Computed values

At the PBEsol on HSE06 geometries level, gallium at the magnesium position paired with gallium at the magnesium position in B1 magnesium oxide (charge state -1, total spin 1/2, point group close to C2h) (remark: this charge is never the stable one) shows a net spin on all the Ga atoms of 0.48 electrons, a net spin on all the Mg atoms of 0.04 electrons and a net spin on all the O atoms of 0.48 electrons.
At the DD-PBE0 on HSE06 geometries level, germanium at the gallium position paired with manganese at the gallium position in hexagonal gallium nitride (defect charge 0, electron spin 5/2, point symmetry ~C1) shows a net spin on all the Ga atoms of 0.11 electrons, a net spin on all the Ge atoms of 0.01 electrons, a net spin on all the Mn atoms of 4.53 electrons and a net spin on all the N atoms of 0.35 electrons.
According to r²SCAN on HSE06 geometries, lithium at the gallium position in monoclinic gallium oxide (charge state 0, S = 1, Ga site with 4 O neighbors at 1.84 Å on average, approximate C1 symmetry) has a net spin on all the Ga atoms of -0.04 electrons, a net spin on all the Li atoms of -0.01 electrons and a net spin on all the O atoms of 2.05 electrons.